Calculated properties

According to ωB97M-V/SMD//B3LYP-D4, Si–F bond cleavage in Si(OH)3-F by H2O in aqueous solution (microsolvated by 2 additional waters, in pure water, associative channel) (remark: this method missed its lab check; the change with temperature is unreliable) has a Gibbs energy barrier at 80 °C (largest rise from the reactants or any minimum reached first) of 88.7 kJ/mol, a log10 of the Eyring rate per bond in s⁻¹ (80 °C, in pure water) of -0.3, a Gibbs energy barrier at 160 °C (largest rise from the reactants or any minimum reached first) of 104.2 kJ/mol and a log10 of the Eyring rate per bond in s⁻¹ (160 °C, in pure water) of 0.4. At the r2SCAN+rVV10 level, a single Zn adatom on Os(0001) shows a distance to the nearest Os atom (at its lowest site) of 2.55 Å, a height above the clean surface's outermost atom (at its lowest site) of 1.97 Å, a Bader charge (at its lowest site) of 0.32 e, a magnitude of its Hirshfeld spin moment (at its lowest site) of 0.00 μB and an energy in the hcp hollow less that in the fcc hollow of -0.047 eV. According to HSE06 at r2SCAN's lattice, the (O_P + C_P) complex in cubic indium phosphide (F-43m) (charge 0, Cs symmetry, local vibrational mode: the 3rd highest of 6, mainly a stretch of In-C) (remark: the structure may be metastable in r2SCAN) has a harmonic wavenumber (64-site cell, one k-point) of 489 cm-1. At the PBEsol on rescaled r2SCAN geometries level, Cl_i in niobium monocarbide (NbC) (Fm-3m) (lowest-energy site, Cl referenced to gas-phase Cl2) (remark: not checked against measurements; the defect's cell may have distorted, which slightly raises its energy; the small cell strains the interstitial, raising its energy) shows a solution energy (without zero-point energy) of 6.63 eV and a solution energy (with zero-point energy from r2SCAN) of 6.67 eV. According to a mean-field microkinetic model on optB88-vdW//rev-vdW-DF2 (worse than guessing on published processes), thermal atomic layer deposition of Mo2N from MoO2Cl2 followed by (CH3)3CNH2 on the Mo/N-terminated (001) surface of β-Mo2N (doses: 10 Pa for 2 s then 100 Pa for 10 s, with 5 s purges) (remark: this model missed its lab check; the model lacks some of a nitride's states, so a lack of growth may be false; no growth of Mo2N, with solid MoO2 favoured; that may be false, as this functional puts deposition too far uphill) has a net Mo growth per cycle (400 °C) of 0.00 atoms/nm² and a net N growth per cycle (400 °C) of 0.00 atoms/nm². At the r2SCAN+rVV10 level, the reaction O-H* + O-Mn(iPr-amd)* → (O)2Mn* + HiPr-amd (later ligand exchange; following O-H* + Mn(iPr-amd)2 → O-Mn(iPr-amd)* + HiPr-amd; the grafted Mn is bonded to one O and one OH of the surface; iPr-amd = N,N'-diisopropylacetamidinato) on amorphous SiO2 with an areal OH density of 4.1 groups/nm² (1.45 nm² surface cell) (remark: not checked against measurements; a second program differs on some of this step's energies; one patch of a glass that a learned potential made) shows a reaction energy (to the separated products) of 1.47 eV, a reaction energy (to the adsorbed products, before desorption) of -0.37 eV and a desorption energy of the gaseous product of 1.84 eV. At the r2SCAN+rVV10 level, a shorted capacitor of tetragonal (P42/nmc) Hf0.5Zr0.5O2 (100) between Ta-ended TaN(111) electrodes (8 cation planes thick, ordered alloy, clamped to the polar phase's lattice, pseudocubic indices, fourfold axis in the plane along the polar phase's long axis, rock-salt TaN strained to fit the film, abrupt single-domain model, at the narrower of its two interfaces) (remark: not checked against measurements; some inner layers became distorted; an electrode reconstructed; the film reconstructed here) shows an areal density of contacts from the film's O to the electrode's Ta of 22.7 per nm², a shortest length of contacts from the film's O to the electrode's Ta of 2.12 Å, a mean length of contacts from the film's O to the electrode's Ta of 2.20 Å, an areal density of contacts from the film's Zr to the electrode's N of 1.3 per nm², a shortest length of contacts from the film's Zr to the electrode's N of 2.25 Å and a mean length of contacts from the film's Zr to the electrode's N of 2.25 Å. According to LDA, polar orthorhombic (Pca21) Hf0.5Zr0.5O2 with Lu on 6.25% of the cation sites and compensating vacancies on 1.56% of the O sites ((111) film at +2% biaxial strain, one quasi-random Hf15Zr15Lu2O63 cell, uniform polarization reversal with oxygen crossing the cation planes, through Pbcm) (remark: the same calculation in r2SCAN+rVV10 missed its lab check; real films switch at far lower fields) has an intrinsic coercive field from the path's steepest slope (forward) of 20.2 MV/cm and an intrinsic coercive field from the path's steepest slope (backward) of 19.1 MV/cm.